Computed values

| Formula | Symmetry | Theory | Density of states within about 0.2 eV of the Fermi level [states/eV per atom] |
|---|---|---|---|
| Sc2PBi | P63/mmc | LDA | 0.531 |